Simulation summary

Task: estimate the DFT-HSE06 result for TaAu5 (space group Cmmm).
Answer: bulk modulus 165 GPa